At the r2SCAN level, the (11-20) surface of SrHOBr (P63mc) (6.2 Å film) shows an E_surf of 0.45 J m-2.
At the HSEsol level, a (001) slab of tetragonal Mo2IrNiGe2 (molybdenum iridium nickel germanide) (P-4m2) (12.6 Å thick film) (remark: doubtful: it includes the strain energy of another functional's geometry) shows an E_surf of 1.63 J m-2.
At the r2SCAN level, a (11-20) slab of trigonal ZrCo2P2 (zirconium cobalt phosphide) (P-3m1) (3.6 Å thick film) shows an E_surf of 1.94 J m-2.
According to PBEsol, a (10-10) slab of hexagonal Zr2TiAl3 intermetallic (P63/mmc) (9.3 Å thick film) has an E_surf of 1.74 J m-2.
At the PET-OMat-S (machine-learned potential) level, a (100) slab of tetragonal Ca2LaAu2 intermetallic (P4/mbm) (11.8 Å thick film) shows an E_surf of 0.69 J m-2.
At the PBEsol+D3 level, the (110) surface of Ga2GeS (I-42d) (15.8 Å film) (remark: doubtful: it includes the strain energy of another functional's geometry) shows an E_surf of 0.83 J m-2.
According to r2SCAN, monoclinic ordered Hg0.75Zn0.25S (010) (Cm) (4.0 Å thick film) has an E_surf of 0.23 J m-2.
At the SevenNet-0 (machine-learned potential) level, a (110) slab of tetragonal Ti2TaMn3 intermetallic (P4/mmm) (8.4 Å thick film) shows an E_surf of 2.49 J m-2.